First-principles data

With r2SCAN, we obtain for silicon-site manganese (Mn_Si) (site 1 of 2) in β-B₃Si (1/16 substitution) a cell spin magnetic moment of 3 μ_B and a largest atomic spin magnetic moment of 3.259 μ_B.
Calculations on the (110) surface plane of CaY₅Ru₄ intermetallic [P4/mmm, #123] (9.6 Å thick layer) with r2SCAN yield a mean density of states in a window of roughly ±0.2 eV centred on E_F of 0.845 states/eV per atom.